DFT results

formula; space group; functional; formation energy [eV per atom]
TiMoAgCu₂; I4mm; GGA-PBEsol; 0.15